Computed values

monoclinic gold gallium telluride (Au2GaTe3) (Cc) by r2SCAN -> calculated band gap 0.00 eV
tetragonal CrAl3 intermetallic (I4/mmm) by SOGGA11 (remark: not the ground state) -> calculated band gap 0.00 eV